tetragonal Zn5SSe2Te2 (1 0 0) surface (space group #119), 6.1 Å slab by HSE06 → ionization potential 5.69 eV
cubic AgKFr2F6 (space group #225), neutral V_{Fr} center, supercell size: 30 atoms, reference: pure elements by HSE06 (remark: doubtful: it includes the strain energy of another functional's geometry) → E_form 3.10 eV
monoclinic V2Sc2O7 (space group #12), S_{O} center (2-fold site), doped with 7.14% sulfur by PBEsol → M_tot per cell 4 Bohr magnetons, maximum local spin moment 0.765 Bohr magnetons
AsNbO4 (space group P-1), neutral Nb interstitial, 36-atom cell by r2SCAN+D3(BJ)-ATM → calculated maximum gap around the Fermi energy 0.997 eV, calculated gap between the highest occupied and lowest unoccupied levels 0.807 eV
tetragonal Ag2ScSb (space group #123), Nb_{Sc} center, 1 of 8 replaced by MACE-MPA-0 (machine-learned potential) → energy of substitution 1.82 eV
orthorhombic ScPoBr (space group #59) by r2SCAN+D3(BJ)-ATM (remark: doubtful) → hole effective mass (harmonic mean over directions) 0.304 m0
trigonal Zr2N (10-10) surface (space group #164), 8.5 Å slab by LDA → DOS near E_F (about ±0.2 eV) 1.220 states/eV per atom
cubic CrRbCs2F6 (space group #225) by r2SCAN+rVV10 → heat of formation -3.20 eV per atom
monoclinic InPd (space group #12), Pb_{In} center (next to 5 In and 6 Pd), 1 of 15 replaced by GAM (remark: doubtful: it includes the strain energy of another functional's geometry) → energy of substitution 0.53 eV
orthorhombic ScLaC (space group #59), Ba_{La} center, 1 of 12 replaced by MS-PBEl (remark: doubtful: it includes the strain energy of another functional's geometry) → energy of substitution 0.81 eV
ZrNiInSe3 (space group Cmcm), neutral Zr vacancy, 36-atom cell by r2SCAN+rVV10 → DOS near E_F (about ±0.4 eV) 0.574 states/eV per atom
cubic GaAgMgCa (space group #216), Cd_{Ag} center, 1 of 8 replaced by r2SCAN → energy of substitution -0.14 eV
rock salt indium arsenide (1 1 0) surface, 4.0 Å slab by LDA → work function 4.80 eV; vs experimental value: InAs (F-43m): work function 4.9 eV (single crystal, (110) face, n-type)
tetragonal cesium copper tribromide (1 0 0) surface (space group #139), 14.6 Å slab by HSE06 → calculated direct gap E_g,dir 0.674 eV
orthorhombic digallium pentatelluride (space group #36), 2D slab, 1L by r2SCAN+D3(BJ) → heat of formation -0.19 eV per atom
tetragonal MnY2AsO8 (1 0 0) surface (space group #119), 10.6 Å slab by HSE06 → calculated band gap 2.96 eV